First-principles data

Crystal & Case & Method & Remark & Result \\
\hline
a free-standing (001) film of 6 cation layers cut from polar orthorhombic (Pca21) HfO2 & polar axis c, with 4 H2O taken up on each face and 1 × (H⁺ taken off on the positive face and H⁺ added on the negative face) per 26 Å² cell & one-shot HSE06 on r2SCAN+rVV10 orbitals and geometries & not checked against measurements; some molecules are loosely bound and turn easily; sensitive to the arrangement of H; the k-mesh can miss a band edge & ionisation potential at the positive polar surface 7.36 eV; IP (P⁻ surface) 7.41 eV; electron affinity χ of the positively poled surface 1.20 eV; electron affinity (negative polarization face) 1.24 eV; calculated band-gap energy (counting any surface states) 6.17 eV \\
a free-standing (111) film of 5 cation layers cut from cubic P-43m ZrO2 & with 2 × (O replaced by 2 F) on each face per 45 Å² cell & r2SCAN+rVV10 & not checked against measurements; the film left that phase as it relaxed, and what it became depends on the search; the k-mesh can miss a band edge & ionisation energy I (mean of top and bottom faces) 9.19 eV; electron affinity χ (two-surface average) 4.42 eV; calculated band-gap energy (counting any surface states) 4.78 eV \\